Calculations on CrN (space group Cmcm) with r2SCAN yield a stiffness coefficient c44 of 225 GPa, a stiffness coefficient c55 of 229 GPa and a stiffness coefficient c66 of 171 GPa.
With r2SCAN+rVV10, we obtain for monoclinic Cu1 P1 Se4 (space group C2/c) a stiffness coefficient c46 of -3.3 GPa.
With r2SCAN, we obtain for tetragonal F1 Ga1 O2 Sn1 (space group P4mm) a stiffness coefficient c11 of 165 GPa, a stiffness coefficient c12 of 133 GPa, a stiffness coefficient c13 of 30.7 GPa, a stiffness coefficient c33 of 37.7 GPa, a stiffness coefficient c44 of 31.7 GPa and a stiffness coefficient c66 of 116 GPa.
With r2SCAN, we obtain for Rh2AuSi4 (space group R-3m) a stiffness coefficient c11 of 189 GPa, a stiffness coefficient c12 of 158 GPa, a stiffness coefficient c13 of 103 GPa, a stiffness coefficient c33 of 355 GPa, a stiffness coefficient c44 of 32.7 GPa and a stiffness coefficient c14 of 3.4 GPa.